| Compound | Symmetry | System | Method | Remark | Result |
|---|---|---|---|---|---|
| LiZnC12 | P6/mmm | +1.6% biaxial strain in the (11-20) plane | MACE-MPA-0 (machine-learned potential) | doubtful: it relaxed to a cell whose proportions differ from the given one's by over 8% | strain energy E_s 6.423 meV atom⁻¹; mean in-plane stress σ_∥ (positive = tensile) 5.279 GPa |
| WMoN2 | P3m1 | -2% biaxial strain in the (10-10) plane | revPBE | - | D(E) averaged from about 0.2 eV below to about 0.2 eV above E_F 0.699 states/eV per atom; mean in-plane stress σ_∥ (positive = tensile) -6.516 GPa |
| Al2In4As3Sb3 | C2, no. 5 | - | MACE-MPA-0 (machine-learned potential) | - | Hill shear modulus 21.28 GPa; isotropic Young's modulus in the Voigt–Reuss–Hill (VRH) scheme 55.68 GPa; ν_H 0.308; empirical-model Hv 3.214 GPa; speed of sound (longitudinal, polycrystalline) 3.910 km s⁻¹; polycrystalline shear wave velocity 2.059 km s⁻¹ |
| GeSi7 | I-42m, no. 121 | (001) biaxial strain, ε = -1% | DFT-PBE | - | calculated bandgap energy 0.4 eV |